{"formula": "hexagonal Sc₅Si₃", "sg": "P6₃/mcm, hexagonal", "case": "substitutional Y impurity at the Sc site (15-fold site), 1 out of 30", "xc": "PET-OMAD-S (machine-learned potential)", "substitution energy [eV]": 0.17}
{"formula": "tetragonal Zr₂Pd₂Ag₂InAl", "sg": "P4̄m2, tetragonal", "case": "neutral Ag vacancy, 32-atom simulation cell, with respect to the elemental phases", "xc": "PBEsol", "defect formation energy [eV]": 0.35}
{"formula": "Pt4Ag", "sg": "I4/m", "xc": "r2SCAN", "lattice constant a [Å]": 6.372, "lattice constant c [Å]": 3.843, "density [g/cm³]": 18.91, "mean distance to the nearest neighbour [Å]": 2.755, "shortest distance between two atoms [Å]": 2.745}
{"formula": "tetragonal TiWN", "sg": "I4₁md, tetragonal", "case": "substitutional S impurity at the N site, 1 out of 10", "xc": "r2SCAN", "substitution energy [eV]": 2.86}
{"formula": "tetragonal CaRh₂Al₂", "sg": "P4/mbm, tetragonal", "case": "(100) surface plane, 7.4 Å thick", "xc": "PBEsol", "surface energy [J/m2]": 1.94}
{"formula": "monoclinic MoGaO₃", "sg": "C2/c, monoclinic", "case": "(001) surface plane, 7.8 Å thick", "xc": "PBEsol", "remark": "not the ground state", "work function [eV]": 3.65}
{"formula": "rhombohedral KBa₂TlI₆", "sg": "R3, rhombohedral", "xc": "r2SCAN", "lattice constant a [Å]": 8.871, "lattice constant c [Å]": 23.14}
{"formula": "orthorhombic AuHg₂InS₄", "sg": "Pmn2₁, orthorhombic", "xc": "PBEsol", "theoretical band gap [eV]": 0.87}
{"formula": "tetragonal YVGe", "sg": "P4/nmm, tetragonal", "xc": "MACE-MPA-0 (machine-learned potential)", "volume [Å³/atom]": 19.7}
{"formula": "trigonal Nb₆FeSn₂", "sg": "P31m, trigonal", "case": "neutral Nb vacancy (13-fold site), 27-atom simulation cell, with respect to the elemental phases", "xc": "PBEsol", "defect formation energy [eV]": 2.01}
{"formula": "tetragonal Zr₅BN₄", "sg": "I4/m, tetragonal", "xc": "r2SCAN", "volume [Å³/atom]": 12.6}
{"formula": "Mn2FeB2", "sg": "P4/mbm", "xc": "MACE-MPA-0 (machine-learned potential)", "lowest optical phonon at the zone centre (negative if imaginary) [cm⁻¹]": 157.2}